S substituting for Si at the (103)[010] symmetric tilt grain boundary in C11b MoSi2, one solute atom per 0.99 nm²
functional: RPBE
remark: not checked against measurements
solute segregation energy to the energetically preferred site from a substitutional site in bulk MoSi2 (negative if bound): -0.39 eV

Mo substituting for Si at the coincidence interface of tetragonal MoSi2(110) with N-terminated wurtzite AlN(000-1), interface supercell with 4:9 surface cells, twist 0.1°, AlN strain components -2.8% and -3.1%, 1 antisite atom per 0.71 nm²
functional: DFT-PBEsol
remark: not checked against measurements; an idealized interface, with no sites tried inside the AlN
solute segregation energy to the energetically preferred site from a substitutional site in bulk MoSi2 (negative if bound): -3.55 eV

Cl substituting for Mo at the coincidence interface of tetragonal MoSi2(110) with Si-terminated 3C-SiC(111), one solute atom per 0.71 nm², matched at 4:9 surface cells, rotated by 0.1°, SiC strained by -2% and -2.3%
functional: DFT-PBEsol
remark: not checked against measurements; an idealized interface, with no sites tried inside the SiC; the solute relaxes over 1 Å off that site
solute segregation energy to the energetically preferred site from a substitutional site in bulk MoSi2 (negative if bound): -3.61 eV

chlorine on Si sites in the tetragonal MoSi2(110) / Ti-terminated TiN(111) coincidence interface, one solute atom per 0.71 nm², with TiN strained 0.9% and 0.6% to fit a 4:9 surface-cell match at 0.1° rotation
functional: RPBE
remark: not checked against measurements; an idealized interface, with no sites tried inside the TiN
solute segregation energy to the energetically preferred site from a substitutional site in bulk MoSi2 (negative if bound): -1.43 eV

Cl substituting for Mo at the metastable form of the coincidence interface of tetragonal MoSi2(110) with O-terminated α-quartz SiO2(0001), one solute atom per 1.59 nm², with SiO2 strained 4.4% and 4% to fit a 9:7 surface-cell match at 19° rotation
functional: DFT-r2SCAN
remark: not checked against measurements; an idealized interface, with no sites tried inside the SiO2; the partner has distorted; the clean interface may be only metastable; a lower, rearranged form isn't counted; the host has moments that may be an artifact; the solute relaxes over 1 Å off that site
solute segregation energy to the energetically preferred site from a substitutional site in bulk MoSi2 (negative if bound): -7.00 eV

Mo substituting for Si at the coincidence interface of tetragonal MoSi2(110) with bcc Ta(110), one antisite atom per 1.06 nm², matched at 3:7 surface cells, rotated by 24.7°, Ta strained by 1.4% and -3.1%
functional: DFT-PBEsol
remark: not checked against measurements; an idealized interface, with no sites tried inside the Ta
solute segregation energy to the energetically preferred site from a substitutional site in bulk MoSi2 (negative if bound): -2.15 eV

S substituting for Mo at the coincidence interface of tetragonal MoSi2(110) with two sheets of graphene, substituting on the most open Mo site, one solute atom per 0.71 nm², matched at 4:13 surface cells, rotated by 13.9°, graphene strained by 2.1% and 1.8%
functional: r²SCAN+rVV10
remark: not checked against measurements; an idealized interface, with no sites tried inside the graphene; the solute relaxes over 1 Å off that site
segregation energy relative to a substitutional site in bulk MoSi2 (negative = favorable segregation): -4.57 eV

substitutional Cl on Mo sites at the MoSi2(110)/TaN(0001) interface (tetragonal MoSi2, Ta-terminated WC-type TaN), solute on an Mo site, 0.3 Å from the interface, 0.71 nm²/solute, 4:9 matched surface cells, rotated 0.1°, TaN strained by 2.8%/2.5%
functional: DFT-r2SCAN
remark: not checked against measurements; an idealized interface, with no sites tried inside the TaN; the solute relaxes over 1 Å off that site
segregation energy relative to a substitutional site in bulk MoSi2 (negative = favorable segregation): -1.36 eV